Computed values

bare Mo(110) versus methylated amorphous SiO2 (a model of SiOCH), with 2.8 Si-CH3 and 1.4 OH per nm², initial uptake of bis(ethylcyclopentadienyl)ruthenium after the inhibitor butylphosphonic acid (100 Pa; a full layer wherever it stays), precursor at 10 Pa by transition-state theory on optB88-vdW//r²SCAN+rVV10 (no better than guessing on published processes) (remark: r2SCAN+rVV10 missed its lab check on sticking probabilities; first steps on ideal surfaces, not a film's selectivity; one patch of a glass that a learned potential made; the slab may have a lower form; this approach missed its lab check on selectivity; uptake on Mo(110) may be too low) -> log10(R_Mo(110)/R_SiOCH) for uptake at 150 °C -75.5, log10(R_Mo(110)/R_SiOCH) for uptake at 250 °C -61.4